Computed values

Crystal & Symmetry & System & Method & G0W0 quasiparticle band gap including spin-orbit coupling (r2SCAN starting point) [eV] & CBM spin splitting (G0W0+SOC, r²SCAN starting point) [eV] & Position of the lowest empty d state relative to the CBM from r²SCAN-based G₀W₀ with spin-orbit coupling [eV] \\
\hline
ZnFeRhO₄ & Imma & start: r²SCAN & spin-polarised G0W0 from r2SCAN (with PBEsol+U's spin-orbit coupling added) & 1.93 & 0.00 & 0.00 \\
inverse trirutile Cr₂WO₆ & - & start: r²SCAN & spin-polarised G0W0 from r2SCAN (with PBEsol+U's spin-orbit coupling added) & 1.96 & 0.00 & 0.00 \\
MgV₂O₅ & Cmcm & start: r²SCAN & spin-polarised G0W0 from r2SCAN (with r2SCAN+U's spin-orbit coupling added) & 3.54 & 0.00 & 0.00 \\
double perovskite La₂MnTiO₆ & - & start: r²SCAN & spin-polarised G0W0 from r2SCAN (with r2SCAN+U's spin-orbit coupling added) & 2.98 & 0.00 & 0.00 \\
Cr₂TeO₆ & P4₂/mnm & start: r²SCAN & spin-polarised G0W0 from r2SCAN (with r2SCAN+U's spin-orbit coupling added) & 2.99 & 0.00 & 0.16 \\